Computed values

Li2Ti2CO2 (R-3m) was studied in r2SCAN, where its net magnetization equals 0.0 Bohr magnetons per atom.
Within PBEsol, Sr2Mg14Ga3 (R-3m) is found to have a ρ_calc of 2.72 g/cm^3 and a total density of states (TDOS) at EF of 0.38 per eV per atom.
Within r2SCAN, Nb2Pt3Sn3 (Imm2) is found to have a net magnetization of 0.0 Bohr magnetons per atom.
LaRhBi (F-43m) was studied in r2SCAN+rVV10 (remark: the magnetic order is undecided), where its net magnetization equals 0.1 Bohr magnetons per atom.
RbHgGeF6 (P-1) was studied in HSE06, where its V/N equals 21 Å^3/atom.
anti-K2NiF4-type Ba4As2O was studied in an independent-particle absorption spectrum (r2SCAN, shifted to r2SCAN+rVV10's gap), where its computed absorption onset offset E_onset − Eg equals 0.05 eV.
Within r2SCAN, MoTcZn (C2/m) (non-spin-polarized) is found to have a V/N of 15 Å^3/atom.
Within r2SCAN, Li3Cu2In5O10 (R-3m) is found to have an E_form of -1.7 eV atom⁻¹.
Nb5B8F2 (P-3m1) was studied in r2SCAN, where its ρ_calc equals 6.42 g/cm^3, its formation energy ΔEcp relative to the most competing phases equals 106 meV atom⁻¹, its cohesive energy Ec equals 6.67 eV atom⁻¹ and its total density of states (TDOS) at EF equals 0.31 per eV per atom.
Within isotropic Eliashberg theory in r2SCAN, Ti3Te (Pm-3m) is found to have a r2SCAN superconducting transition temperature from isotropic Eliashberg theory of 8.7 K.
Within r2SCAN, NaCl-type thorium monophosphide is found to have a lowest principal value of ρe-ph at room temperature from the r2SCAN functional of 14.00 μΩ·cm.
Within r2SCAN+rVV10, KWO2N (Pma2) is found to have a computed bandgap of 0.0 eV.